F on an O dangling-bond site (one Si backbond) near the interface of a-SiO$_{2}$ on a MoS$_{2}$ monolayer (3.4 Å into the a-SiO$_{2}$ from interface 2) was studied in HSE06+D3(BJ) (remark: one site in one model; not checked against measurements), where its passivation reaction energy (negative if exothermic) exchanging atoms with F2 molecules and O2 molecules (Fermi level at mid-gap of monolayer MoS2) equals -3.64 eV.
an O dangling bond (backed by three Hf) with F in place of the O near the interface of amorphous HfO2 on monolayer WS2 (1.9 Å into the a-HfO$_{2}$ from interface 1) was studied in r2SCAN+rVV10 (remark: one site in one model; not checked against measurements), where its passivation reaction energy (negative if exothermic) exchanging atoms with F2 molecules and O2 molecules (Fermi level at mid-gap of monolayer WS2) equals -1.66 eV.